We ran r2SCAN on a freestanding 0.8 nm (100) film of aluminium (Al) [#225] (thickness of 4 atomic planes) and found that its density of states at the Fermi level is 0.384 states/(eV atom).
We ran LDA on PBEsol geometries on CuAl2 in the amorphous state (structure obtained by quenching the liquid) (remark: a learned potential made the glass) and found that its N(EF) is 0.34 states/(eV atom) and its energy above the I4/mcm crystal is 0.124 eV/atom.
When a freestanding 3.01 nm (100) film of wolfram (W) [#229] (thickness of 19 atomic planes) is calculated with PBEsol on rescaled r2SCAN geometries, the density of states at the Fermi level is 0.619 states/(eV atom).
When a free-standing 1.2 nm diameter [110] nanowire of PtAl [P213] (54 atoms per repeat, as Al27Pt27) is calculated with RPBE on rescaled r2SCAN geometries, the density of states at the Fermi level is 0.396 states/(eV atom).